Computed values

Task: estimate the HSE06 result for Ni_Mg in rock-salt magnesium monoxide (charge 0, spin 1, about Oh symmetry).
Answer: spin population summed over all Mg atoms 0.01 electrons, spin population summed over all Ni atoms 1.72 electrons and spin population summed over all O atoms 0.27 electrons